{"formula": "tetragonal Ba2MnCoO6", "sg": "P4/mmm, tetragonal", "xc": "PBE", "magnetic moment per atom [Bohr magnetons per atom]": 0.6}
{"formula": "B2 AuCd", "sg": "Pm-3m", "case": "+1.6% biaxial strain in the (001) plane", "xc": "revPBE", "electronic density of states near the Fermi level (within about 0.2 eV) [states/eV per atom]": 0.251, "⟨vF⟩ [10⁵ m/s]": 15.07, "E_strained − E_unstrained [meV atom⁻¹]": 2.949, "half-trace of the in-plane stress tensor (compression negative) [GPa]": 1.055}